1. V_In + 2H near the interface of a-Al2O3 on bixbyite In2O3(001), located in bixbyite-type In2O3 at a distance of 3.7 Å from interface 1: HISS (remark: one site in one model; shallow levels aren't counted) stable defect charge at E_F = 0, with E_F measured from the VBM of bixbyite In2O3 2 e, energetically favored defect charge for a Fermi energy at the bottom of the bixbyite In2O3 conduction band -1 e